Computed values

Task: estimate the r2SCAN+rVV10 result for Mg1 Sc1 Se4 Y1 in Imma.
Answer: averaged Y self-IFC 136 N/m, averaged Mg self-IFC 84 N/m, averaged Sc self-IFC 112 N/m and averaged Se self-IFC 104 N/m

Q: What does r2SCAN meta-GGA give for cubic SnO$_2$ in Pa$\bar{3}$?
A: The averaged Sn self-IFC is 371 N/m and the averaged O self-IFC is 235 N/m.